Formula & Symmetry & System & Functional & Remark & Result \\
\hline
monoclinic ZrO2 & P21/c & Ga on Zr's site next to Nb on Zr's site, in its lowest form at each charge & DFT (r2SCAN) & the supercell may bias an open shell's anisotropy; not checked against measurements & lowest principal value of the force dipole tensor at defect charge q = -1, Fermi level at the top of the valence band (positive when it dilates the crystal) -14.5 eV; intermediate principal value of the elastic dipole tensor (positive = expansive) for charge state -1, Fermi level at the VBM -2.7 eV; largest eigenvalue of the defect force-dipole tensor at charge -1, with the Fermi level at the valence band edge (positive when the defect expands the lattice) -1.2 eV \\
cubic BAs & F-43m & As on the B site paired with As on the B site, ground-state structure at each charge state q & hybrid DFT (HSE06) & not checked against measurements & lowest principal value of the force dipole tensor at defect charge q = 0 (positive when it dilates the crystal) 21.7 eV; P2 (q = 0), elastic dipole tensor eigenvalue with P1 ≤ P2 ≤ P3 (positive for expansion) 31.3 eV; highest principal component of the elastic dipole tensor, P_max (charge state 0, positive for expansion of the host) 37.7 eV \\